Relaxed structures from a DFT study of the etch step *TaCl2 + *Cl → TaCl3(g) (the Ta is an adatom, and takes Cl from the terrace) on Ta(110) with 4.9 Cl per nm² on its terrace

They can include metastable forms and reference structures, such as a clean host or a free molecule. Learned potentials proposed many of the starting structures, and made any amorphous part.

A slab (Cl8Ta65), relaxed in r2SCAN+rVV10 with the first 32 atoms held:
73
Lattice="11.4097 0 0 -3.8032 10.7572 0 0 0 22.5" pbc="T T F"
Ta 0.951 1.345 6
Ta 3.803 1.345 6
Ta 6.656 1.345 6
Ta 9.508 1.345 6
Ta 0 4.034 6
Ta 2.852 4.034 6
Ta 5.705 4.034 6
Ta 8.557 4.034 6
Ta -0.951 6.723 6
Ta 1.902 6.723 6
Ta 4.754 6.723 6
Ta 7.606 6.723 6
Ta -1.902 9.412 6
Ta 0.951 9.412 6
Ta 3.803 9.412 6
Ta 6.656 9.412 6
Ta 0 0 8.329
Ta 2.852 0 8.329
Ta 5.705 0 8.329
Ta 8.557 0 8.329
Ta -0.951 2.689 8.329
Ta 1.902 2.689 8.329
Ta 4.754 2.689 8.329
Ta 7.606 2.689 8.329
Ta -1.902 5.379 8.329
Ta 0.951 5.379 8.329
Ta 3.803 5.379 8.329
Ta 6.656 5.379 8.329
Ta -2.852 8.068 8.329
Ta 0 8.068 8.329
Ta 2.852 8.068 8.329
Ta 5.705 8.068 8.329
Ta 0.954 1.333 10.642
Ta 3.808 1.332 10.59
Ta 6.684 1.342 10.619
Ta 2.845 4.046 10.626
Ta 5.712 4.047 10.579
Ta 8.575 4.012 10.645
Ta -0.949 6.716 10.649
Ta 4.747 6.724 10.636
Ta 7.607 6.701 10.646
Ta 0.955 9.407 10.63
Ta 6.676 9.405 10.647
Ta 9.512 1.342 10.68
Ta 0.011 4.022 10.666
Ta 1.906 6.727 10.672
Ta -1.899 9.41 10.654
Ta 3.817 9.41 10.671
Ta 5.75 0.001 12.787
Ta 4.717 2.649 12.751
Ta 2.908 0.085 12.927
Ta 1.938 2.68 12.893
Ta -1.826 5.297 12.86
Ta 6.645 5.354 12.941
Ta 5.707 8.045 12.862
Ta -0.03 8.136 12.948
Ta -3.71 10.702 12.937
Ta -0.92 2.646 13.023
Ta 0.925 5.447 13.017
Ta 3.849 5.356 13.017
Ta 8.518 8.025 12.96
Ta 2.786 8.087 13.033
Ta 4.822 10.755 13.035
Ta 7.584 2.664 13.055
Cl 0.577 3.703 14.84
Cl 8.212 6.259 14.789
Cl 4.321 8.978 14.847
Cl -1.702 9.348 14.78
Cl 10.193 0.864 14.894
Ta 5.537 3.846 14.925
Cl 1.242 7.178 14.9
Cl 7.51 2.684 15.634
Cl 3.747 5.27 15.618

A slab (Cl8Ta65), relaxed in r2SCAN+rVV10 with the first 32 atoms held:
73
Lattice="11.4097 0 0 -3.8032 10.7572 0 0 0 22.5" pbc="T T F"
Ta 0.951 1.345 6
Ta 3.803 1.345 6
Ta 6.656 1.345 6
Ta 9.508 1.345 6
Ta 0 4.034 6
Ta 2.852 4.034 6
Ta 5.705 4.034 6
Ta 8.557 4.034 6
Ta -0.951 6.723 6
Ta 1.902 6.723 6
Ta 4.754 6.723 6
Ta 7.606 6.723 6
Ta -1.902 9.412 6
Ta 0.951 9.412 6
Ta 3.803 9.412 6
Ta 6.656 9.412 6
Ta 0 0 8.329
Ta 2.852 0 8.329
Ta 5.705 0 8.329
Ta 8.557 0 8.329
Ta -0.951 2.689 8.329
Ta 1.902 2.689 8.329
Ta 4.754 2.689 8.329
Ta 7.606 2.689 8.329
Ta -1.902 5.379 8.329
Ta 0.951 5.379 8.329
Ta 3.803 5.379 8.329
Ta 6.656 5.379 8.329
Ta -2.852 8.068 8.329
Ta 0 8.068 8.329
Ta 2.852 8.068 8.329
Ta 5.705 8.068 8.329
Ta 3.811 1.334 10.616
Ta 6.689 1.359 10.606
Ta 2.832 4.03 10.633
Ta 5.697 4.034 10.564
Ta 1.909 6.745 10.613
Ta 4.757 6.713 10.631
Ta 7.604 6.732 10.606
Ta 9.505 1.333 10.653
Ta 0.945 1.351 10.719
Ta -0.003 4.033 10.653
Ta 8.563 4.013 10.656
Ta -0.959 6.689 10.663
Ta -1.887 9.407 10.663
Ta 0.972 9.418 10.657
Ta 3.799 9.402 10.666
Ta 6.663 9.418 10.653
Ta 4.727 2.696 12.794
Ta 0.986 5.448 12.847
Ta 6.668 5.399 12.786
Ta 5.787 0.086 12.882
Ta 10.39 2.663 12.931
Ta 5.731 8.042 12.88
Ta 8.494 8.036 12.9
Ta -0.846 10.747 12.928
Ta 1.912 2.699 13.017
Ta 9.502 5.321 13
Ta 3.77 5.371 13.02
Ta -0.012 8.009 12.962
Ta 2.787 8.051 12.966
Ta -3.717 10.686 13.017
Ta 4.758 10.726 12.983
Ta 7.552 2.697 13.083
Cl 0.181 4.016 14.75
Cl 9.975 0.947 14.826
Cl -1.552 7.115 14.839
Cl 4.33 8.907 14.82
Cl 0.845 9.607 14.755
Cl 1.693 0.902 14.857
Ta 5.638 4.098 14.893
Cl 3.793 5.438 15.605
Cl 7.452 2.787 15.706

A slab (Cl8Ta65), relaxed in r2SCAN+rVV10 with the first 32 atoms held:
73
Lattice="11.4097 0 0 -3.8032 10.7572 0 0 0 22.5" pbc="T T F"
Ta 0.951 1.345 6
Ta 3.803 1.345 6
Ta 6.656 1.345 6
Ta 9.508 1.345 6
Ta 0 4.034 6
Ta 2.852 4.034 6
Ta 5.705 4.034 6
Ta 8.557 4.034 6
Ta -0.951 6.723 6
Ta 1.902 6.723 6
Ta 4.754 6.723 6
Ta 7.606 6.723 6
Ta -1.902 9.412 6
Ta 0.951 9.412 6
Ta 3.803 9.412 6
Ta 6.656 9.412 6
Ta 0 0 8.329
Ta 2.852 0 8.329
Ta 5.705 0 8.329
Ta 8.557 0 8.329
Ta -0.951 2.689 8.329
Ta 1.902 2.689 8.329
Ta 4.754 2.689 8.329
Ta 7.606 2.689 8.329
Ta -1.902 5.379 8.329
Ta 0.951 5.379 8.329
Ta 3.803 5.379 8.329
Ta 6.656 5.379 8.329
Ta -2.852 8.068 8.329
Ta 0 8.068 8.329
Ta 2.852 8.068 8.329
Ta 5.705 8.068 8.329
Ta 0.943 1.349 10.633
Ta 3.797 1.317 10.618
Ta 6.68 1.358 10.595
Ta 2.843 4.027 10.634
Ta 5.707 4.046 10.579
Ta -0.954 6.701 10.605
Ta 1.917 6.739 10.626
Ta 4.768 6.716 10.616
Ta 6.668 9.41 10.647
Ta 9.498 1.347 10.669
Ta 0.004 4.028 10.66
Ta 8.567 4.015 10.676
Ta 7.614 6.712 10.657
Ta -1.887 9.409 10.68
Ta 0.961 9.415 10.657
Ta 3.8 9.409 10.686
Ta 4.675 2.667 12.767
Ta 5.701 8.015 12.823
Ta 5.781 0.119 12.869
Ta 1.883 2.65 12.894
Ta -1.794 5.367 12.906
Ta 0.984 5.461 12.912
Ta -0.005 7.986 12.851
Ta 0.077 0.005 12.963
Ta 2.871 0.047 13.01
Ta 8.586 0.002 13.019
Ta 10.437 2.647 12.985
Ta 3.815 5.407 13.021
Ta 6.647 5.366 12.951
Ta -2.84 8.044 13.02
Ta 2.797 8.064 12.982
Ta 7.513 2.659 13.066
Cl 1.004 9.426 14.693
Cl 0.422 3.851 14.775
Cl 8.185 6.261 14.814
Cl 4.4 8.926 14.812
Cl 10.09 0.929 14.877
Ta 5.488 3.901 14.93
Cl -2.375 9.712 14.874
Cl 3.671 5.309 15.608
Cl 7.481 2.787 15.656

A slab (Cl5Ta64), relaxed in r2SCAN+rVV10 with the first 32 atoms held:
69
Lattice="11.4097 0 0 -3.8032 10.7572 0 0 0 22.5" pbc="T T F"
Ta 0.951 1.345 6
Ta 3.803 1.345 6
Ta 6.656 1.345 6
Ta 9.508 1.345 6
Ta 0 4.034 6
Ta 2.852 4.034 6
Ta 5.705 4.034 6
Ta 8.557 4.034 6
Ta -0.951 6.723 6
Ta 1.902 6.723 6
Ta 4.754 6.723 6
Ta 7.606 6.723 6
Ta -1.902 9.412 6
Ta 0.951 9.412 6
Ta 3.803 9.412 6
Ta 6.656 9.412 6
Ta 0 0 8.329
Ta 2.852 0 8.329
Ta 5.705 0 8.329
Ta 8.557 0 8.329
Ta -0.951 2.689 8.329
Ta 1.902 2.689 8.329
Ta 4.754 2.689 8.329
Ta 7.606 2.689 8.329
Ta -1.902 5.379 8.329
Ta 0.951 5.379 8.329
Ta 3.803 5.379 8.329
Ta 6.656 5.379 8.329
Ta -2.852 8.068 8.329
Ta 0 8.068 8.329
Ta 2.852 8.068 8.329
Ta 5.705 8.068 8.329
Ta 3.803 1.347 10.648
Ta 0.945 1.352 10.624
Ta 6.674 1.361 10.609
Ta 0.011 4.043 10.606
Ta 2.853 4.034 10.599
Ta 5.694 4.025 10.606
Ta -0.97 6.707 10.608
Ta 1.902 6.72 10.648
Ta 4.759 6.716 10.623
Ta 9.508 1.35 10.669
Ta 8.557 4.034 10.65
Ta 7.607 6.717 10.668
Ta -1.881 9.426 10.682
Ta 0.951 9.412 10.666
Ta 3.783 9.4 10.682
Ta 6.656 9.413 10.7
Ta 1.895 2.701 12.829
Ta 3.811 5.367 12.829
Ta 5.705 0.131 12.873
Ta 4.74 2.719 12.876
Ta 7.562 2.697 12.881
Ta -0.922 2.779 12.912
Ta 0.965 5.349 12.876
Ta 6.629 5.288 12.913
Ta -1.855 5.371 12.88
Ta -0.001 7.936 12.872
Ta 2.854 0.039 12.99
Ta 0.031 0.105 12.952
Ta 2.851 8.029 12.99
Ta 5.674 7.96 12.951
Ta -2.808 8.096 12.98
Ta 4.708 10.728 12.979
Cl 0.956 9.408 14.689
Cl 9.827 1.209 14.77
Cl 7.285 6.86 14.77
Cl 4.373 9.009 14.854
Cl -2.469 9.815 14.855

A slab (Cl5Ta64), relaxed in r2SCAN+rVV10 with the first 32 atoms held:
69
Lattice="11.4097 0 0 -3.8032 10.7572 0 0 0 22.5" pbc="T T F"
Ta 0.951 1.345 6
Ta 3.803 1.345 6
Ta 6.656 1.345 6
Ta 9.508 1.345 6
Ta 0 4.034 6
Ta 2.852 4.034 6
Ta 5.705 4.034 6
Ta 8.557 4.034 6
Ta -0.951 6.723 6
Ta 1.902 6.723 6
Ta 4.754 6.723 6
Ta 7.606 6.723 6
Ta -1.902 9.412 6
Ta 0.951 9.412 6
Ta 3.803 9.412 6
Ta 6.656 9.412 6
Ta 0 0 8.329
Ta 2.852 0 8.329
Ta 5.705 0 8.329
Ta 8.557 0 8.329
Ta -0.951 2.689 8.329
Ta 1.902 2.689 8.329
Ta 4.754 2.689 8.329
Ta 7.606 2.689 8.329
Ta -1.902 5.379 8.329
Ta 0.951 5.379 8.329
Ta 3.803 5.379 8.329
Ta 6.656 5.379 8.329
Ta -2.852 8.068 8.329
Ta 0 8.068 8.329
Ta 2.852 8.068 8.329
Ta 5.705 8.068 8.329
Ta 3.811 1.338 10.642
Ta 0.949 1.351 10.648
Ta 6.67 1.355 10.605
Ta 2.855 4.023 10.622
Ta 5.711 4.031 10.638
Ta 8.568 4.035 10.643
Ta -0.956 6.704 10.614
Ta 1.916 6.73 10.613
Ta 4.768 6.709 10.603
Ta 7.611 6.715 10.62
Ta 9.499 1.343 10.654
Ta 0.007 4.043 10.659
Ta -1.888 9.411 10.702
Ta 0.951 9.409 10.672
Ta 3.789 9.401 10.693
Ta 6.663 9.411 10.669
Ta 3.862 5.356 12.813
Ta 0.048 0.033 12.946
Ta 5.728 0.116 12.877
Ta 1.945 2.671 12.893
Ta 4.725 2.682 12.883
Ta 7.548 2.711 12.858
Ta -1.897 5.396 12.882
Ta 1.033 5.449 12.916
Ta 6.713 5.382 12.888
Ta 0 7.946 12.887
Ta 5.747 7.946 12.868
Ta 8.537 8.002 12.948
Ta 8.523 0.021 12.992
Ta 2.865 0.061 12.987
Ta 10.4 2.683 12.965
Ta 2.824 7.999 12.979
Cl 0.411 3.83 14.744
Cl 1.046 9.375 14.707
Cl 10.015 0.987 14.843
Cl 4.419 8.944 14.779
Cl -2.381 9.654 14.807

A slab (Cl5Ta64), relaxed in r2SCAN+rVV10 with the first 32 atoms held:
69
Lattice="11.4097 0 0 -3.8032 10.7572 0 0 0 22.5" pbc="T T F"
Ta 0.951 1.345 6
Ta 3.803 1.345 6
Ta 6.656 1.345 6
Ta 9.508 1.345 6
Ta 0 4.034 6
Ta 2.852 4.034 6
Ta 5.705 4.034 6
Ta 8.557 4.034 6
Ta -0.951 6.723 6
Ta 1.902 6.723 6
Ta 4.754 6.723 6
Ta 7.606 6.723 6
Ta -1.902 9.412 6
Ta 0.951 9.412 6
Ta 3.803 9.412 6
Ta 6.656 9.412 6
Ta 0 0 8.329
Ta 2.852 0 8.329
Ta 5.705 0 8.329
Ta 8.557 0 8.329
Ta -0.951 2.689 8.329
Ta 1.902 2.689 8.329
Ta 4.754 2.689 8.329
Ta 7.606 2.689 8.329
Ta -1.902 5.379 8.329
Ta 0.951 5.379 8.329
Ta 3.803 5.379 8.329
Ta 6.656 5.379 8.329
Ta -2.852 8.068 8.329
Ta 0 8.068 8.329
Ta 2.852 8.068 8.329
Ta 5.705 8.068 8.329
Ta 3.802 1.345 10.639
Ta 6.653 1.335 10.604
Ta 0.952 1.353 10.605
Ta -0.016 4.017 10.612
Ta 5.722 4.03 10.627
Ta -0.937 6.733 10.618
Ta 4.741 6.712 10.619
Ta -1.917 9.415 10.627
Ta 3.82 9.428 10.611
Ta 9.509 1.345 10.66
Ta 2.853 4.044 10.712
Ta 8.559 4.034 10.67
Ta 1.902 6.722 10.668
Ta 7.608 6.723 10.65
Ta 0.952 9.403 10.71
Ta 6.656 9.413 10.673
Ta 0.045 0.12 12.927
Ta 7.559 2.569 12.924
Ta -0.936 2.709 12.897
Ta 4.819 2.692 12.858
Ta 0.848 5.314 12.868
Ta 6.645 5.355 12.878
Ta -1.865 5.492 12.922
Ta 5.671 7.954 12.924
Ta -2.839 8.089 12.883
Ta 2.958 8.129 12.864
Ta 4.735 10.742 12.89
Ta -1.014 10.753 12.86
Ta 5.761 0.064 12.966
Ta 1.84 2.628 12.966
Ta 3.868 5.43 12.995
Ta -0.064 8.017 12.993
Cl 8.445 4.104 14.706
Cl 1.902 6.722 14.688
Cl 6.836 9.296 14.707
Cl 3.35 3.591 14.771
Cl 0.452 9.853 14.772

A slab (Cl8Ta65), relaxed in r2SCAN+rVV10 with the first 32 atoms held:
73
Lattice="11.4097 0 0 -3.8032 10.7572 0 0 0 22.5" pbc="T T F"
Ta 0.951 1.345 6
Ta 3.803 1.345 6
Ta 6.656 1.345 6
Ta 9.508 1.345 6
Ta 0 4.034 6
Ta 2.852 4.034 6
Ta 5.705 4.034 6
Ta 8.557 4.034 6
Ta -0.951 6.723 6
Ta 1.902 6.723 6
Ta 4.754 6.723 6
Ta 7.606 6.723 6
Ta -1.902 9.412 6
Ta 0.951 9.412 6
Ta 3.803 9.412 6
Ta 6.656 9.412 6
Ta 0 0 8.329
Ta 2.852 0 8.329
Ta 5.705 0 8.329
Ta 8.557 0 8.329
Ta -0.951 2.689 8.329
Ta 1.902 2.689 8.329
Ta 4.754 2.689 8.329
Ta 7.606 2.689 8.329
Ta -1.902 5.379 8.329
Ta 0.951 5.379 8.329
Ta 3.803 5.379 8.329
Ta 6.656 5.379 8.329
Ta -2.852 8.068 8.329
Ta 0 8.068 8.329
Ta 2.852 8.068 8.329
Ta 5.705 8.068 8.329
Ta 6.646 1.34 10.621
Ta 9.511 1.357 10.649
Ta 0.013 4.041 10.635
Ta 2.863 4.017 10.627
Ta 5.715 4.026 10.586
Ta 1.906 6.709 10.589
Ta 4.77 6.72 10.626
Ta -1.909 9.416 10.593
Ta 3.798 9.408 10.621
Ta 3.811 1.341 10.662
Ta 0.964 1.355 10.683
Ta 8.56 4.046 10.684
Ta -0.966 6.731 10.66
Ta 7.608 6.716 10.662
Ta 0.939 9.421 10.674
Ta 6.645 9.401 10.679
Ta 2.927 8.072 12.842
Ta -2.818 8.154 12.848
Ta 8.481 0.002 12.865
Ta 7.594 2.636 12.941
Ta -0.912 2.747 12.945
Ta 4.858 2.709 12.89
Ta 0.982 5.31 12.868
Ta 6.631 5.295 12.867
Ta -1.021 10.671 12.854
Ta -0.003 0.007 13.011
Ta 5.725 0.051 12.951
Ta 1.935 2.71 13.006
Ta 3.842 5.345 12.957
Ta 9.492 5.415 13.023
Ta 5.684 8.028 12.999
Ta -0.053 8.078 12.999
Cl 3.761 1.353 14.725
Cl 7.559 6.767 14.726
Cl 8.981 3.599 14.828
Cl 6.005 9.831 14.821
Cl 0.437 1.751 14.856
Ta 2.247 6.523 14.91
Cl 1.529 9.002 14.912
Cl -0.302 6.348 14.991
Cl 4.056 5.236 15.672

A slab (Cl8Ta65), relaxed in r2SCAN+rVV10 with the first 32 atoms held:
73
Lattice="11.4097 0 0 -3.8032 10.7572 0 0 0 22.5" pbc="T T F"
Ta 0.951 1.345 6
Ta 3.803 1.345 6
Ta 6.656 1.345 6
Ta 9.508 1.345 6
Ta 0 4.034 6
Ta 2.852 4.034 6
Ta 5.705 4.034 6
Ta 8.557 4.034 6
Ta -0.951 6.723 6
Ta 1.902 6.723 6
Ta 4.754 6.723 6
Ta 7.606 6.723 6
Ta -1.902 9.412 6
Ta 0.951 9.412 6
Ta 3.803 9.412 6
Ta 6.656 9.412 6
Ta 0 0 8.329
Ta 2.852 0 8.329
Ta 5.705 0 8.329
Ta 8.557 0 8.329
Ta -0.951 2.689 8.329
Ta 1.902 2.689 8.329
Ta 4.754 2.689 8.329
Ta 7.606 2.689 8.329
Ta -1.902 5.379 8.329
Ta 0.951 5.379 8.329
Ta 3.803 5.379 8.329
Ta 6.656 5.379 8.329
Ta -2.852 8.068 8.329
Ta 0 8.068 8.329
Ta 2.852 8.068 8.329
Ta 5.705 8.068 8.329
Ta 3.812 1.334 10.631
Ta 2.866 4.02 10.625
Ta 5.695 4.04 10.634
Ta 0.024 4.055 10.606
Ta 1.911 6.717 10.596
Ta 4.773 6.715 10.625
Ta 7.62 6.718 10.631
Ta -1.884 9.4 10.629
Ta 3.792 9.383 10.606
Ta 0.951 1.343 10.685
Ta 9.51 1.343 10.657
Ta 6.663 1.351 10.683
Ta 8.554 4.025 10.684
Ta -0.951 6.731 10.651
Ta 0.944 9.41 10.65
Ta 6.658 9.413 10.685
Ta -0.881 2.757 12.813
Ta 4.713 10.669 12.814
Ta 4.755 2.688 12.875
Ta 0.974 5.297 12.889
Ta 6.657 5.378 12.874
Ta -2.809 8.085 12.865
Ta 2.937 8.074 12.89
Ta -0.953 10.712 12.866
Ta 5.681 0.01 13.004
Ta 11.395 0.01 13.039
Ta 1.955 2.715 12.974
Ta 3.827 5.363 12.98
Ta 9.491 5.397 13.004
Ta 5.698 8.009 12.973
Ta -0.02 8.083 12.985
Ta 7.629 2.674 13.059
Cl 9.51 1.343 14.688
Cl 1.613 1.013 14.841
Cl 7.19 8.897 14.84
Cl 6 1.725 14.878
Cl 7.979 4.525 14.879
Cl -0.368 6.355 14.959
Ta 2.203 6.511 14.953
Cl 1.495 8.984 14.962
Cl 4.031 5.228 15.677

A slab (Cl8Ta65), relaxed in r2SCAN+rVV10 with the first 32 atoms held:
73
Lattice="11.4097 0 0 -3.8032 10.7572 0 0 0 22.5" pbc="T T F"
Ta 0.951 1.345 6
Ta 3.803 1.345 6
Ta 6.656 1.345 6
Ta 9.508 1.345 6
Ta 0 4.034 6
Ta 2.852 4.034 6
Ta 5.705 4.034 6
Ta 8.557 4.034 6
Ta -0.951 6.723 6
Ta 1.902 6.723 6
Ta 4.754 6.723 6
Ta 7.606 6.723 6
Ta -1.902 9.412 6
Ta 0.951 9.412 6
Ta 3.803 9.412 6
Ta 6.656 9.412 6
Ta 0 0 8.329
Ta 2.852 0 8.329
Ta 5.705 0 8.329
Ta 8.557 0 8.329
Ta -0.951 2.689 8.329
Ta 1.902 2.689 8.329
Ta 4.754 2.689 8.329
Ta 7.606 2.689 8.329
Ta -1.902 5.379 8.329
Ta 0.951 5.379 8.329
Ta 3.803 5.379 8.329
Ta 6.656 5.379 8.329
Ta -2.852 8.068 8.329
Ta 0 8.068 8.329
Ta 2.852 8.068 8.329
Ta 5.705 8.068 8.329
Ta 6.665 1.338 10.648
Ta 2.856 4.041 10.633
Ta 5.724 4.014 10.65
Ta 8.593 4.042 10.617
Ta -0.94 6.715 10.647
Ta 1.91 6.747 10.627
Ta 4.769 6.717 10.586
Ta 7.615 6.707 10.588
Ta 0.926 9.396 10.617
Ta 6.669 9.392 10.637
Ta 0.956 1.336 10.666
Ta 9.494 1.325 10.66
Ta 3.823 1.365 10.666
Ta 0 4.037 10.653
Ta -1.904 9.399 10.656
Ta 3.787 9.422 10.677
Ta 7.67 2.726 12.844
Ta 1.841 10.695 12.833
Ta 1.92 2.742 12.943
Ta -1.844 5.349 12.898
Ta 3.848 5.31 12.85
Ta 0.935 5.489 12.924
Ta 8.524 7.947 12.918
Ta 5.778 8.046 12.863
Ta -0.03 8.12 12.895
Ta -3.771 10.668 12.937
Ta 8.555 0.01 13.034
Ta 2.878 0.073 12.991
Ta 10.436 2.628 12.972
Ta 4.76 2.716 13.023
Ta 6.731 5.371 12.986
Ta 2.785 8.092 13.001
Cl 6.665 1.336 14.716
Cl 0.318 3.851 14.767
Cl -2.091 9.453 14.767
Cl 10.161 0.903 14.875
Cl 3.231 1.776 14.892
Ta 5.054 6.469 14.921
Cl 2.52 6.333 14.952
Cl 4.352 8.933 14.957
Cl 6.85 5.164 15.685
